Computed values

| compound | case | theory | remark | result |
|---|---|---|---|---|
| V_O near the interface of m-HfO₂ (001) over amorphous SiO₂ | 6.0 Å into the amorphous SiO2 from interface 1, total charge 0, reaction: Si-Si + HCl → Si-Cl + H-Si | r²SCAN + harmonic transition-state theory | one path at one site in one model; the reactants have a lower arrangement; only H's modes are counted; no tunnelling; not checked against measurements | k_f,H/k_f,D at 125 °C 2.3; k_f,H/k_f,D at 400 °C 1.8 |
| an S vacancy near the interface of amorphous HfO2 on monolayer MoS2 | 1.5 Å into the monolayer MoS2 from interface 2, total charge +1, reaction: H in the S vacancy → the vacancy + H on a nearby anion | r²SCAN+rVV10 + harmonic transition-state theory | one path at one site in one model; only H's modes are counted; no tunnelling; not checked against measurements | k_f,H/k_f,D at 125 °C 1.0; k_f,H/k_f,D at 400 °C 1.2 |
| O vacancy in the near-interface region of the SiO₂/4H-SiC stack with polar interfaces, model 3 | 0.6 Å into the amorphous SiO2 from interface 2, the C face, (000-1), of 4H-SiC against SiO2, total charge 0, reaction: Si-C + HF → Si-F + H-C | r²SCAN + harmonic transition-state theory | one path at one site in one model; may include a change elsewhere in the stack; only H's modes are counted, with one too many at the saddle; no tunnelling; not checked against measurements | k_f,H/k_f,D at 125 °C 2.7; k_f,H/k_f,D at 400 °C 1.7; reverse H/D kinetic isotope effect at 125 °C 2.6; reverse H/D kinetic isotope effect at 400 °C 1.6 |
| near-interface V_N in a pseudomorphic Al₀.₅Ga₀.₅N/GaN(0001) heterostructure | 1.0 Å into the Al0.5Ga0.5N from interface 1, the Ga face, (0001), of GaN against Al0.5Ga0.5N, total charge +2, reaction: H in the N vacancy → the vacancy + H on a nearby anion | r²SCAN + harmonic transition-state theory | one path at one site in one model; only H's modes are counted; no tunnelling; not checked against measurements | k_f,H/k_f,D at 125 °C 1.1; k_f,H/k_f,D at 400 °C 1.3 |